Calculated properties

MACE-MPA-0+D3(BJ) (machine-learned potential) gives Ga$_{2}$InSc$_{3}$N$_{6}$ (C2/m, no. 12) (remark: doubtful: the cell and its end members may not have kept one structure) a formation energy referenced to the P4/mmm phases of ScGaN$_{2}$ and ScInN$_{2}$ of 0.525 meV/atom.
DFT (PBEsol) predicts that the ordered RuP$_{0.5}$Sb$_{0.5}$ (100) surface (Pmn2$_{1}$, no. 31) (slab thickness = 4.7 Å) has a workfunction of 4.72 eV.
RPBE gives the (100) surface of β-Ga2O3 (C2/m) (18.2 Å film) a theoretical electronic band gap of 2.20 eV. In the lab, bulk Ga2O3 (β, C2/m) shows an optical gap of 4.7 eV (single crystal, (100) face, UV transmission).
vdW-DF-C09 predicts that Cu$_{4}$AgCo$_{2}$ (C2/m, no. 12) has an average DOS within approximately ±0.2 eV of the Fermi level of 0.823 states/eV per atom, a spin polarization near the Fermi level of -64.53 % and a largest single-site spin moment (m$_{max}$) of 1.610 Bohr magnetons.
DFT (LDA) predicts that MoTiS$_{4}$ (P$\bar{6}$m2, no. 187) (remark: doubtful) has an average DOS within approximately ±0.4 eV of the Fermi level of 0.226 states/eV per atom.
HSE06@PBE gives the neutral point defect O$_{\mathrm{i}}$ in w-AlN (36-site supercell) a theoretical widest band gap in the vicinity of the Fermi level of 5.256 eV and a theoretical occupied-unoccupied gap of 5.256 eV. Measurements on undoped AlN (P63mc) find a band gap of 6.28 eV.
AM05 gives the point defect S$_{\mathrm{N}}$ in Hf$_{2}$CN (P4/mmm, no. 123) (doped with 25% sulfur) an average DOS within approximately ±0.4 eV of the Fermi level of 0.246 states/eV per atom.
PET-OMAD-S+D3(BJ) (machine-learned potential) predicts that an ultrathin sheet of ZrHf$_{2}$SSe$_{5}$ (Cm, no. 8) (number of layers: 2) has a cleavage energy of 0.74 J/m2.
DFT (LDA) gives the Pd$_{3}$Ir (10$\bar{1}$0) surface (P$\bar{3}$m1, no. 164) (slab thickness = 4.7 Å) a workfunction of 5.65 eV.
HSEsol predicts that a neutral H vacancy in H2CoO2 (C2/m) (30-atom cell) has a theoretical widest band gap in the vicinity of the Fermi level of 2.946 eV, a theoretical occupied-unoccupied gap of 2.946 eV, a total magnetic moment per cell of 3 Bohr magnetons and a largest single-site spin moment (m$_{max}$) of 2.650 Bohr magnetons.
DFT (PBEsol) predicts that a neutral Mg vacancy in MgCdSn2O6 (R3) (40-atom cell, from the pure elements) has a formation energy of 9.31 eV.
LAK predicts that BiSb3Sn4O14 (R-3m) has a direction-averaged hole mass m$_{h}$ (harmonic mean) of 3.177 m0.